Calculated properties

A free-standing 0.95 nm diameter [110] nanowire of Al2Sc (Fd-3m) (21 atoms per repeat, as Al14Sc7, 300 K, current along the wire) was studied in r2SCAN (remark: not checked against measurements; magnetic here, unlike the bulk, perhaps spuriously; another spin state competes), where its ballistic conductance equals 2.69 G₀, its ballistic conductance per cross-sectional area equals 0.295 ×10¹⁵ S/m², its ratio to the bulk's ballistic conductance per area equals 0.542, its ratio to the bulk's conductivity (at the same constant relaxation time) equals 0.273 and its share of the ballistic conductance in the majority spin channel equals 56 %.

Within PBEsol on rescaled r2SCAN geometries, an isolated [100] nanowire with a diameter of 0.62 nm, made of zirconium trialuminide (#139) (Strukturbericht D0₂₃, 7 atoms per translational repeat, stoichiometry Al5Zr2, at 300 K, longitudinal current) (remark: not checked against measurements) is found to have a ballistic conductance (Fermi level shifted by -0.2 eV) of 3.89 G₀, a ballistic conductance (Fermi level shifted by -0.1 eV) of 4.49 G₀, a ballistic conductance (Fermi level shifted by +0.1 eV) of 3.87 G₀ and a ballistic conductance (Fermi level shifted by +0.2 eV) of 3.04 G₀.

Within RPBE on rescaled r2SCAN geometries, an isolated [110] nanowire with a diameter of 0.56 nm, made of osmium monosilicide (#221) (longitudinal transport at 300 K, one 8-atom Os4Si4 unit per period) (remark: not checked against measurements) is found to have a ballistic conductance (Fermi level shifted by -0.2 eV) of 2.60 G₀, a ballistic conductance (Fermi level shifted by -0.1 eV) of 3.41 G₀, a ballistic conductance (Fermi level shifted by +0.1 eV) of 2.82 G₀ and a ballistic conductance (Fermi level shifted by +0.2 eV) of 2.62 G₀.

Within RPBE on rescaled r2SCAN geometries, an isolated [110] nanowire with a diameter of 1.04 nm, made of tantalum(IV) carbide (#225) (longitudinal transport at 300 K, one 24-atom Ta12C12 unit per period) (remark: not checked against measurements) is found to have a ballistic conductance (Fermi level shifted by -0.2 eV) of 8.53 G₀, a ballistic conductance (Fermi level shifted by -0.1 eV) of 5.72 G₀, a ballistic conductance (Fermi level shifted by +0.1 eV) of 4.65 G₀ and a ballistic conductance (Fermi level shifted by +0.2 eV) of 5.17 G₀.

Within r2SCAN, a free-standing 0.56 nm diameter [10-10] nanowire of Al3Ir (P63/mmc) (12 atoms per repeat, as Al9Ir3, 300 K, current along the wire) (remark: not checked against measurements; partly reconstructed from the ideal cut; gapped, so only thermal carriers conduct and the value is very unsure) is found to have a ballistic conductance of 0.142 G₀, a ballistic conductance per cross-sectional area of 0.0443 ×10¹⁵ S/m², a ratio to the bulk's ballistic conductance per area of 0.189 and a ratio to the bulk's conductivity (at the same constant relaxation time) of 0.0362.

An isolated [110] nanowire with a diameter of 0.42 nm, made of molybdenum (#229) (4-atom repeat unit, axial transport at 300 K) was studied in r2SCAN (remark: not checked against measurements), where its ballistic conductance equals 4.00 G₀, its ballistic conductance per cross-sectional area equals 2.20 ×10¹⁵ S/m², its ratio to the bulk's ballistic conductance per area equals 1.91 and its ratio to the bulk's conductivity (at the same constant relaxation time) equals 1.68.

An isolated [100] nanowire with a diameter of 1.48 nm, made of hafnium disilicide (#63) (longitudinal transport at 300 K, one 39-atom Hf13Si26 unit per period) was studied in RPBE on rescaled r2SCAN geometries (remark: not checked against measurements; partly reconstructed from the ideal cut), where its ballistic conductance (Fermi level shifted by -0.2 eV) equals 5.58 G₀, its ballistic conductance (Fermi level shifted by -0.1 eV) equals 4.14 G₀, its ballistic conductance (Fermi level shifted by +0.1 eV) equals 5.79 G₀ and its ballistic conductance (Fermi level shifted by +0.2 eV) equals 5.39 G₀.

An isolated [0001] nanowire with a diameter of 0.86 nm, made of Cu2Al3 (#164) (longitudinal transport at 300 K, one 20-atom Al12Cu8 unit per period) was studied in r2SCAN (remark: not checked against measurements), where its ballistic conductance equals 2.99 G₀, its ballistic conductance per cross-sectional area equals 0.398 ×10¹⁵ S/m², its ratio to the bulk's ballistic conductance per area equals 0.749 and its ratio to the bulk's conductivity (at the same constant relaxation time) equals 0.436.

Within r2SCAN, an isolated [100] nanowire with a diameter of 0.47 nm, made of ScAl (#221) (longitudinal transport at 300 K, one 3-atom Al2Sc unit per period) (remark: not checked against measurements; the relaxation wasn't fully converged; magnetic here, unlike the bulk, perhaps spuriously) is found to have a ballistic conductance of 2.50 G₀, a ballistic conductance per cross-sectional area of 1.13 ×10¹⁵ S/m², a ratio to the bulk's ballistic conductance per area of 2.99, a ratio to the bulk's conductivity (at the same constant relaxation time) of 3.32 and a share of the ballistic conductance in the majority spin channel of 60 %.

An isolated [110] nanowire with a diameter of 0.99 nm, made of cobalt metal (#225) (18-atom repeat unit, axial transport at 300 K) was studied in r2SCAN on rescaled PBEsol geometries (remark: not checked against measurements; a lower magnetic state may have been missed), where its ballistic conductance equals 13.0 G₀, its ballistic conductance per cross-sectional area equals 1.28 ×10¹⁵ S/m², its ratio to the bulk's ballistic conductance per area equals 0.985, its ratio to the bulk's conductivity (at the same constant relaxation time) equals 0.929 and its share of the ballistic conductance in the majority spin channel equals 49 %.

Within PBEsol on rescaled r2SCAN geometries, an isolated [001] nanowire with a diameter of 0.94 nm, made of Al3Hf (#139) (Al3Ti-type (D022), 36 atoms per axial period, composition Al27Hf9, 300 K, transport along the wire) (remark: not checked against measurements; partly reconstructed from the ideal cut; a lower structure may have been missed) is found to have a ballistic conductance of 2.15 G₀, a ballistic conductance per cross-sectional area of 0.241 ×10¹⁵ S/m², a ratio to the bulk's ballistic conductance per area of 0.509 and a ratio to the bulk's conductivity (at the same constant relaxation time) of 0.141.

An isolated [100] nanowire with a diameter of 2.05 nm, made of tantalum monophosphide (#109) (longitudinal transport at 300 K, one 70-atom Ta35P35 unit per period) was studied in r2SCAN (remark: not checked against measurements; partly reconstructed from the ideal cut; magnetic here, unlike the bulk, perhaps spuriously; another spin state competes; the k-mesh may miscount a channel), where its ballistic conductance (Fermi level shifted by -0.2 eV) equals 8.21 G₀, its ballistic conductance (Fermi level shifted by -0.1 eV) equals 7.61 G₀, its ballistic conductance (Fermi level shifted by +0.1 eV) equals 8.72 G₀ and its ballistic conductance (Fermi level shifted by +0.2 eV) equals 8.80 G₀.

An isolated [100] nanowire with a diameter of 1.58 nm, made of titanium trialuminide (#139) (Al3Ti-type (D022), 48 atoms per axial period, composition Al36Ti12, 300 K, transport along the wire) was studied in RPBE on rescaled r2SCAN geometries (remark: not checked against measurements; functionals differ widely on its moments), where its ballistic conductance (Fermi level shifted by -0.2 eV) equals 8.97 G₀, its ballistic conductance (Fermi level shifted by -0.1 eV) equals 9.41 G₀, its ballistic conductance (Fermi level shifted by +0.1 eV) equals 9.26 G₀ and its ballistic conductance (Fermi level shifted by +0.2 eV) equals 9.00 G₀.

Within PBEsol on rescaled r2SCAN geometries, an isolated [110] nanowire with a diameter of 1.09 nm, made of Ru2Al3 (#139) (longitudinal transport at 300 K, one 30-atom Al18Ru12 unit per period) (remark: not checked against measurements; functionals differ widely on its moments; its moments gain little, and may vanish with more k-points) is found to have a ballistic conductance of 5.06 G₀, a ballistic conductance per cross-sectional area of 0.422 ×10¹⁵ S/m², a ratio to the bulk's ballistic conductance per area of 0.815 and a ratio to the bulk's conductivity (at the same constant relaxation time) of 0.380.

Within PBEsol on rescaled r2SCAN geometries, an isolated [100] nanowire with a diameter of 1.17 nm, made of platinum monosilicide (#62) (longitudinal transport at 300 K, one 40-atom Pt20Si20 unit per period) (remark: not checked against measurements; partly reconstructed from the ideal cut) is found to have a ballistic conductance of 4.78 G₀, a ballistic conductance per cross-sectional area of 0.348 ×10¹⁵ S/m², a ratio to the bulk's ballistic conductance per area of 0.772 and a ratio to the bulk's conductivity (at the same constant relaxation time) of 0.316.

An isolated [001] nanowire with a diameter of 0.49 nm, made of Cu3Al (#59) (7-atom periodic unit of composition Al2Cu5, a shorter than b, T = 300 K, axial transport) was studied in r2SCAN (remark: not checked against measurements; partly reconstructed from the ideal cut; magnetic here, unlike the bulk, perhaps spuriously; another spin state competes), where its ballistic conductance (Fermi level shifted by -0.2 eV) equals 2.39 G₀, its ballistic conductance (Fermi level shifted by -0.1 eV) equals 2.04 G₀, its ballistic conductance (Fermi level shifted by +0.1 eV) equals 1.77 G₀ and its ballistic conductance (Fermi level shifted by +0.2 eV) equals 2.86 G₀.

Within r2SCAN, an isolated [100] nanowire with a diameter of 0.57 nm, made of ditungsten nitride (#141) (longitudinal transport at 300 K, one 9-atom W6N3 unit per period) (remark: not checked against measurements; partly reconstructed from the ideal cut; magnetic here, unlike the bulk, perhaps spuriously) is found to have a ballistic conductance (Fermi level shifted by -0.2 eV) of 1.18 G₀, a ballistic conductance (Fermi level shifted by -0.1 eV) of 0.632 G₀, a ballistic conductance (Fermi level shifted by +0.1 eV) of 0.565 G₀ and a ballistic conductance (Fermi level shifted by +0.2 eV) of 1.34 G₀.

Within RPBE on rescaled r2SCAN geometries, an isolated [2-1-10] nanowire with a diameter of 0.64 nm, made of rhenium (#194) (6-atom repeat unit, axial transport at 300 K) (remark: not checked against measurements) is found to have a ballistic conductance of 5.57 G₀, a ballistic conductance per cross-sectional area of 1.33 ×10¹⁵ S/m², a ratio to the bulk's ballistic conductance per area of 1.21 and a ratio to the bulk's conductivity (at the same constant relaxation time) of 1.07.

Within PBEsol + non-self-consistent spin-orbit coupling on rescaled r2SCAN geometries, an isolated [100] nanowire with a diameter of 1.09 nm, made of diplatinum silicide (#139) (longitudinal transport at 300 K, one 24-atom Pt16Si8 unit per period) (remark: not checked against measurements) is found to have a ballistic conductance of 6.56 G₀, a ballistic conductance per cross-sectional area of 0.544 ×10¹⁵ S/m², a ratio to the bulk's ballistic conductance per area of 1.13 and a ratio to the bulk's conductivity (at the same constant relaxation time) of 0.535.

An isolated [2-1-10] nanowire with a diameter of 0.49 nm, made of Pt2Al3 (#164) (longitudinal transport at 300 K, one 5-atom Al3Pt2 unit per period) was studied in PBEsol + non-self-consistent spin-orbit coupling on rescaled r2SCAN geometries (remark: not checked against measurements; partly reconstructed from the ideal cut), where its ballistic conductance equals 3.00 G₀, its ballistic conductance per cross-sectional area equals 1.23 ×10¹⁵ S/m², its ratio to the bulk's ballistic conductance per area equals 2.58 and its ratio to the bulk's conductivity (at the same constant relaxation time) equals 2.75.

Within PBEsol on rescaled r2SCAN geometries, an isolated [0001] nanowire with a diameter of 0.82 nm, made of vanadium disilicide (#180) (longitudinal transport at 300 K, one 27-atom V9Si18 unit per period) (remark: not checked against measurements; another spin state competes) is found to have a ballistic conductance of 1.79 G₀, a ballistic conductance per cross-sectional area of 0.260 ×10¹⁵ S/m², a ratio to the bulk's ballistic conductance per area of 0.595, a ratio to the bulk's conductivity (at the same constant relaxation time) of 0.226 and a share of the ballistic conductance in the majority spin channel of 53 %.

A free-standing 0.76 nm diameter [001] nanowire of Ni2Si (Pnma) (30 atoms per repeat, as Ni20Si10, 300 K, current along the wire) was studied in RPBE on rescaled r2SCAN geometries (remark: not checked against measurements), where its ballistic conductance equals 2.33 G₀, its ballistic conductance per cross-sectional area equals 0.381 ×10¹⁵ S/m², its ratio to the bulk's ballistic conductance per area equals 0.647, its ratio to the bulk's conductivity (at the same constant relaxation time) equals 0.284 and its share of the ballistic conductance in the majority spin channel equals 53 %.

Within r2SCAN, a free-standing 1.15 nm diameter [100] nanowire of PtAl2 (Fm-3m) (36 atoms per repeat, as Al24Pt12, 300 K, current along the wire) (remark: not checked against measurements; partly reconstructed from the ideal cut) is found to have a ballistic conductance (Fermi level shifted by -0.2 eV) of 5.60 G₀, a ballistic conductance (Fermi level shifted by -0.1 eV) of 5.53 G₀, a ballistic conductance (Fermi level shifted by +0.1 eV) of 5.41 G₀ and a ballistic conductance (Fermi level shifted by +0.2 eV) of 5.51 G₀.

Within PBEsol on rescaled r2SCAN geometries, an isolated [2-1-10] nanowire with a diameter of 0.76 nm, made of Pd2Al3 (#164) (longitudinal transport at 300 K, one 12-atom Al7Pd5 unit per period) (remark: not checked against measurements; partly reconstructed from the ideal cut) is found to have a ballistic conductance (Fermi level shifted by -0.2 eV) of 2.66 G₀, a ballistic conductance (Fermi level shifted by -0.1 eV) of 2.26 G₀, a ballistic conductance (Fermi level shifted by +0.1 eV) of 3.30 G₀ and a ballistic conductance (Fermi level shifted by +0.2 eV) of 3.14 G₀.

An isolated [100] nanowire with a diameter of 0.76 nm, made of hafnium(III) nitride (#225) (longitudinal transport at 300 K, one 18-atom Hf9N9 unit per period) was studied in RPBE on rescaled r2SCAN geometries (remark: not checked against measurements), where its ballistic conductance equals 6.22 G₀, its ballistic conductance per cross-sectional area equals 1.03 ×10¹⁵ S/m², its ratio to the bulk's ballistic conductance per area equals 0.991 and its ratio to the bulk's conductivity (at the same constant relaxation time) equals 0.815.

An isolated [2-1-10] nanowire with a diameter of 0.87 nm, made of titanium (#194) (10-atom repeat unit, axial transport at 300 K) was studied in RPBE on rescaled r2SCAN geometries (remark: not checked against measurements; functionals differ widely on its moments), where its ballistic conductance equals 6.50 G₀, its ballistic conductance per cross-sectional area equals 0.836 ×10¹⁵ S/m², its ratio to the bulk's ballistic conductance per area equals 1.35, its ratio to the bulk's conductivity (at the same constant relaxation time) equals 0.999 and its share of the ballistic conductance in the better-conducting spin channel equals 50 %.

A free-standing 0.46 nm diameter [2-1-10] nanowire of Ni2Al3 (P-3m1) (5 atoms per repeat, as Al3Ni2, 300 K, current along the wire) was studied in PBEsol on rescaled r2SCAN geometries (remark: not checked against measurements), where its ballistic conductance (Fermi level shifted by -0.2 eV) equals 2.96 G₀, its ballistic conductance (Fermi level shifted by -0.1 eV) equals 3.00 G₀, its ballistic conductance (Fermi level shifted by +0.1 eV) equals 3.01 G₀ and its ballistic conductance (Fermi level shifted by +0.2 eV) equals 3.30 G₀.

Within r2SCAN, an isolated [111] nanowire with a diameter of 0.81 nm, made of OsAl (#221) (longitudinal transport at 300 K, one 20-atom Al10Os10 unit per period) (remark: not checked against measurements; partly reconstructed from the ideal cut; magnetic here, unlike the bulk, perhaps spuriously; functionals differ widely on its moments; another spin state competes; another spin state is nearly tied, and may conduct very differently) is found to have a ballistic conductance (Fermi level shifted by -0.2 eV) of 4.70 G₀, a ballistic conductance (Fermi level shifted by -0.1 eV) of 3.92 G₀, a ballistic conductance (Fermi level shifted by +0.1 eV) of 4.29 G₀ and a ballistic conductance (Fermi level shifted by +0.2 eV) of 3.50 G₀.

Within PBEsol on rescaled r2SCAN geometries, an isolated [010] nanowire with a diameter of 0.79 nm, made of Ru2Si (#62) (longitudinal transport at 300 K, one 15-atom Ru10Si5 unit per period) (remark: not checked against measurements; functionals differ widely on its moments) is found to have a ballistic conductance (Fermi level shifted by -0.2 eV) of 4.24 G₀, a ballistic conductance (Fermi level shifted by -0.1 eV) of 3.96 G₀, a ballistic conductance (Fermi level shifted by +0.1 eV) of 3.42 G₀ and a ballistic conductance (Fermi level shifted by +0.2 eV) of 3.19 G₀.